Computed values

r2SCAN on HSE06 geometries predicts that the (Ba_Hf + H_i) complex in monoclinic hafnium dioxide (space group P21/c, no. 14) (charge 0, spin 1/2, about C1 symmetry, nucleus: Ba with 8 O at 2.39 to 3.22 Å and 1 H at 2.95 Å, part of the defect, 4.43 Å from the atom with the most spin) (remark: this charge is never the stable one; the isotropic part lacks core polarization) has an isotropic ¹³⁷Ba hyperfine coupling a of 93.4 MHz and an anisotropic ¹³⁷Ba hyperfine parameter b (A∥ = a + 2b) of 29.4 MHz.